Calculations on Sr3Au on amorphous HfO2 with DFT-r2SCAN (remark: a learned potential made the glass; this method failed a lab check: effective work function on HfO₂) yield a WF_eff of 3.26 eV.